When ScW₂ in Fd3̄m is calculated with DFT-r2SCAN, the mean Bader basin volume (Sc) is 11.1 Å³ and the mean Bader basin volume (W) is 22.0 Å³. We ran r2SCAN+U on Ba₂LaFeO₅ in P2₁/c and found that its mean Bader basin volume (Ba) is 24.4 Å³, its mean Bader basin volume (La) is 18.9 Å³, its mean Bader basin volume (Fe) is 9.9 Å³ and its mean Bader basin volume (O) is 16.1 Å³. When Ba4Ag in I4/m is calculated with DFT-r2SCAN, the mean Bader basin volume (Ba) is 52.3 Å³ and the mean Bader basin volume (Ag) is 50.3 Å³. We ran r2SCAN+U on NpPuO₅ in C2/c and found that its mean Bader basin volume (Np) is 15.9 Å³, its mean Bader basin volume (Pu) is 15.6 Å³ and its mean Bader basin volume (O) is 16.2 Å³. When LiLaSb2 in P4/nmm is calculated with r2SCAN+rVV10, the mean Bader basin volume (Li) is 3.8 Å³, the mean Bader basin volume (La) is 23.9 Å³ and the mean Bader basin volume (Sb) is 39.2 Å³. When IrPd₂Zn₃Ga₃ in P6̄2m is calculated with DFT-r2SCAN, the mean Bader basin volume (Ir) is 20.2 Å³, the mean Bader basin volume (Pd) is 18.2 Å³, the mean Bader basin volume (Zn) is 12.5 Å³ and the mean Bader basin volume (Ga) is 13.0 Å³. When Mg₃AgZn₈ in R3m is calculated with DFT-r2SCAN, the mean Bader basin volume (Mg) is 6.4 Å³, the mean Bader basin volume (Ag) is 21.4 Å³ and the mean Bader basin volume (Zn) is 18.5 Å³. We ran DFT-r2SCAN on Y₆MnGa₂ in P6̄2m and found that its mean Bader basin volume (Y) is 21.0 Å³, its mean Bader basin volume (Mn) is 39.3 Å³ and its mean Bader basin volume (Ga) is 38.5 Å³. When Y₂Ir₂Zn₃ in C2/m is calculated with DFT-r2SCAN, the mean Bader basin volume (Y) is 15.4 Å³, the mean Bader basin volume (Ir) is 25.2 Å³ and the mean Bader basin volume (Zn) is 16.1 Å³. We ran DFT-r2SCAN on Y₂ScZn₃ in P3̄m1 and found that its mean Bader basin volume (Y) is 17.0 Å³, its mean Bader basin volume (Sc) is 13.4 Å³ and its mean Bader basin volume (Zn) is 26.8 Å³. When Cr₃Mn in P4/mmm is calculated with DFT-r2SCAN, the mean Bader basin volume (Cr) is 13.4 Å³ and the mean Bader basin volume (Mn) is 13.8 Å³. When RbMnScS₃ in Cmcm is calculated with DFT-r2SCAN, the mean Bader basin volume (Rb) is 27.8 Å³, the mean Bader basin volume (Mn) is 12.5 Å³, the mean Bader basin volume (Sc) is 10.3 Å³ and the mean Bader basin volume (S) is 31.5 Å³.